[LDA] bilayer MoSSe along the AbA BcB → AbA CaC sliding path (bottom layer S-Mo-Se, top layer Se-Mo-S, read upward), under a vertical pressure of 1 GPa, sites lettered from the bottom, anions in capitals (remark: not checked against measurements): line energy of a shear domain wall in the Frenkel-Kontorova model = 1.196 eV/nm, tensile domain wall energy (Frenkel-Kontorova model) = 1.912 eV/nm, Frenkel–Kontorova soliton width for a tensile wall = 5.00 nm